ordered Ga₀.₅Al₀.₅BN₂ (R3m, No. 160), biaxial ε_∥ = +1%, (0001) plane by r²SCAN50 => calculated direct band gap 8.170 eV
In6ZnGeN8 (P-42m) by PET-OMAD-S (machine-learned potential) (remark: without LO-TO splitting) => highest phonon wavenumber at q = 0 (without LO–TO splitting) 649 cm-1
silver iridium sulfide AgIrS₂ (R3m, No. 160) by evGW0@PBEsol => calculated direct band gap 0.733 eV
ordered Sc₀.₅Ga₀.₁₂₅Al₀.₃₇₅N (R3m, No. 160) by r2SCAN => ρ_calc 4.611 g/cc, average distance from each atom to its closest neighbor 2.141 Å, lattice parameter a 3.042 Å, lattice parameter c 59.66 Å, average distance from the Ga site to its 6 nearest neighbors 2.144 Å